DFT results

compound  space group  system  method  mean distance from Y to its 10 nearest neighbours [Å]
LaYNi2Au  Amm2  3 + 3 superlattice  r2SCAN  3.019